## gaseous BMe3(AsH3), name: (arsine)trimethylboron
binary-encounter-Bethe (BEB) theory on G0W0 levels//ωB97X-D3(BJ) results
remark: this method missed its lab check
σ_max (total electron-impact ionization): 17.4 Å²

## Rh(100) + 27.9 H/nm² (adsorbed on the bare surface), reaction 1/2 H2(g) → H(surface), 1.15 nm² cell
rev-vdW-DF2//r2SCAN+rVV10 results
remark: r2SCAN+rVV10 missed its lab check; r2SCAN+rVV10's magnetism here may be an artefact
mean reaction energy between zero coverage and this coverage: -0.36 eV
mean energy of reaction for raising the coverage from 20.9 per nm² to this value: -0.13 eV

## amorphous mixed oxide of indium, gallium and zinc in the atomic proportions 2:3:1, O atom (bonded to 1 In and 2 Ga; 2.91 Å from the defect) at an O vacancy holding two H (charge 0; as two H on metals; the missing O was bonded to 2 In and 2 Ga; nearest metals Ga at 2.2 Å, In at 2.3 Å, In at 2.4 Å, Ga at 2.5 Å and In at 3.4 Å)
r²SCAN results
remark: such values missed their lab check; a learned potential made the glass
C_Q(¹⁷O): 5.55 MHz
EFG asymmetry parameter η: 0.39

## zinc-blende ZnS(110), with one H2S for each top Zn, a third of them split into SH and H, etch step *Zn + *SH + HCl(g) → *Zn-Cl + H2S(g) (HCl turning SH into H2S), 1.22 nm² cell
r2SCAN+rVV10 results
remark: not checked against measurements; the product is barely a minimum; the reference surface relaxed to a lower form
ΔE from separated reactants to adsorbed products, prior to desorption: 0.03 eV

## amorphous mixed oxide of indium, gallium and zinc in the atomic proportions 1:4:1, O atom (bonded to 3 Ga; 2.88 Å from the defect) at interstitial H (charge +1; as a hydroxyl; nearest metals Ga at 2.4 Å, Ga at 2.4 Å, Ga at 2.8 Å, Zn at 2.9 Å and Ga at 3.0 Å)
HSE06 on r2SCAN geometries results
remark: such values missed their lab check; a learned potential made the glass
C_Q(¹⁷O): 5.97 MHz

## gas-phase dissociative electron attachment e⁻ + CoCp(CO)(SMe2) → Co(CO)(SMe2) + Cp⁻
r2SCAN-D4//ωB97X-D3(BJ) results
remark: not checked against measurements; the double hybrid and the other functionals disagree; a ground state's spin is unsure
thermodynamic energy threshold E_thr at 0 K: 1.70 eV

## amorphous gallium zinc oxide with an atomic Ga:Zn ratio of 2:1, O atom (of a hydroxyl; neighbours Ga at 1.84 Å (which has 4 O), Zn at 2.00 Å (4 O); H at 0.973 Å; 0.97 Å from the defect) at interstitial H (charge +1; as a hydroxyl; nearest metals Ga at 2.5 Å, Zn at 2.6 Å, Ga at 3.2 Å, Zn at 3.3 Å and Ga at 3.3 Å)
LAK with a full core hole on r2SCAN geometries results
remark: such values missed their lab check; a learned potential made the glass; includes a lasting rearrangement of the glass
shift in the O K-edge absorption threshold with respect to the same atom without the defect: 1.22 eV
O K-edge XAS centroid shift vs. the same atom in the defect-free structure: 0.79 eV

## α-cristobalite SiO2(101) with 4.9 single silanols per nm², band of the Si-O stretch of OH bonded to Hf and Si (mixed with the Si-O stretch of OH bonded to Ga and Si; one mode per cell) at the reacting site after the step Ga-O-H* + HfCl4 → Ga-O-HfCl3* + HCl (earlier: GaMe3 binds at O-H and loses Me as CH4, then H2O replaces the grafted group's Me with OH, releasing CH4 (twice)), 1.6 nm² cell
GGA-PBEsol results
remark: another conformer than in r2SCAN+rVV10; the product may have lower forms
mean bond distance of the stretching bonds: 1.674 angstrom